Formula & Space group & System & Method & Remark & Result \\
\hline
Al2PtTi & Fm-3m, cubic & cell parameters taken from TiNiAl2 & EAM (force field) & - & elastic tensor component C11 71.25 GPa; elastic tensor component C12 122.1 GPa; elastic tensor component C44 46.73 GPa \\
AlAsIn2N2 & P3m1, trigonal & - & PBEsol & doubtful: the cell is unstable against strain in DFT & elastic tensor component C11 152.0 GPa; elastic tensor component C12 71.90 GPa; elastic tensor component C13 31.14 GPa; elastic tensor component C33 96.07 GPa; elastic tensor component C44 -46.70 GPa \\
NbGa2 & P6/mmm & - & PET-MAD-S 1.6 (machine-learned potential) & - & elastic tensor component C11 124.5 GPa; elastic tensor component C12 150.6 GPa; elastic tensor component C13 87.24 GPa; elastic tensor component C33 251.2 GPa; elastic tensor component C44 76.60 GPa \\
NbRuSi & F-43m, cubic & - & PBEsol & - & elastic tensor component C11 253.7 GPa; elastic tensor component C12 171.4 GPa; elastic tensor component C44 67.17 GPa; νH 0.373; polycrystalline longitudinal sound velocity 6.089 km s⁻¹; polycrystalline shear wave velocity 2.740 km s⁻¹ \\
Ti & Im-3m & - & WC & doubtful: the cell is unstable against strain in DFT & elastic tensor component C11 101.5 GPa; elastic tensor component C12 122.3 GPa; elastic tensor component C44 38.46 GPa \\
cuprite-type Ag2O & - & - & r²SCAN & - & elastic tensor component C11 84.89 GPa; elastic tensor component C12 83.59 GPa; elastic tensor component C44 -1.70 GPa \\
CuMgO2 & P3m1, trigonal & - & PET-OMat-S (machine-learned potential) & - & elastic tensor component C11 127.2 GPa; elastic tensor component C12 143.1 GPa; elastic tensor component C13 97.45 GPa; elastic tensor component C33 256.6 GPa; elastic tensor component C44 70.67 GPa \\
cubic GeTe & - & - & PBE & - & elastic tensor component C11 153.1 GPa \\
TlVCSn & P3m1 & - & PET-OMat-S (machine-learned potential) & - & elastic tensor component C11 47.49 GPa; elastic tensor component C12 39.09 GPa; elastic tensor component C13 49.58 GPa; elastic tensor component C33 118.6 GPa; elastic tensor component C44 4.02 GPa \\
MgO2Sn & P-6m2, hexagonal & - & PBEsol & doubtful: the cell is unstable against strain in DFT & elastic tensor component C11 93.56 GPa; elastic tensor component C12 122.0 GPa; elastic tensor component C13 66.13 GPa; elastic tensor component C33 153.8 GPa; elastic tensor component C44 33.86 GPa \\
LaN & Fm-3m, cubic & cell parameters taken from InN & SevenNet-l3i5 (machine-learned potential) & - & elastic tensor component C11 666.1 GPa; elastic tensor component C12 244.2 GPa; elastic tensor component C44 -25.42 GPa \\
CaSeTeZn & R3m, rhombohedral & - & PET-OMat-S (machine-learned potential) & - & elastic tensor component C11 50.45 GPa; elastic tensor component C12 26.45 GPa; elastic tensor component C13 25.26 GPa; elastic tensor component C33 59.47 GPa; elastic tensor component C44 -2.22 GPa \\
BiCl12Cs4Nb & P-3m1, trigonal & - & MACE-MPA-0 (machine-learned potential) & - & elastic tensor component C11 11.65 GPa; elastic tensor component C12 3.21 GPa; elastic tensor component C13 2.83 GPa; elastic tensor component C33 6.60 GPa; elastic tensor component C44 -0.36 GPa \\
CoCuInNi & F-43m, cubic & - & MACE-MPA-0 (machine-learned potential) & - & elastic tensor component C11 133.2 GPa; elastic tensor component C12 146.9 GPa; elastic tensor component C44 62.69 GPa \\
CHgSSi & P3m1, trigonal & - & MACE-MPA-0 (machine-learned potential) & doubtful: it relaxed to a cell whose proportions differ from the given one's by over 8% & elastic tensor component C11 91.93 GPa; elastic tensor component C12 84.12 GPa; elastic tensor component C13 77.49 GPa; elastic tensor component C33 87.31 GPa; elastic tensor component C44 -14.60 GPa \\
LaLuO3 & P3m1, trigonal & - & PBE & doubtful: the cell is unstable against strain in DFT & elastic tensor component C11 205.4 GPa; elastic tensor component C12 141.2 GPa; elastic tensor component C13 77.26 GPa; elastic tensor component C33 141.6 GPa; elastic tensor component C44 62.26 GPa \\